Calculated properties

Within r²SCAN+rVV10, the reaction O-AlMeCl* + H2 → O-AlHCl* + CH4 (co-reactant's ligand exchange; following O-H* + AlMe2Cl → O-AlMeCl* + CH4; the grafted Al is bonded to one O and one OH of the surface) on hydroxylated α-cristobalite SiO2(101) (single silanols, 4.9 OH/nm²) (1.63 nm² supercell) (remark: not checked against measurements) is found to have an E(pre-reaction complex) − E(surface) − E(gas-phase reactant) of -0.07 eV, a ΔE from infinitely separated reactants to infinitely separated products of -0.14 eV, a relative energy of the adsorbed product state before desorption (separated reactants = 0) of -0.33 eV and an energy required to desorb the gaseous product of 0.19 eV.

Within TASK on r²SCAN geometries, ZnSe (F-43m) at a substitutional Br doping level of 6.9×10²⁰ cm⁻³ (Se-site dopant fraction x = 3.12%) (periodic charge-neutral doping, pristine r2SCAN lattice constants, SOC not included) (remark: not checked against measurements; the sampled k-points may miss some valleys) is found to have an EF − E_CBM of the pure host at equal electron concentration with a homogeneous compensating background charge of 1.044 eV.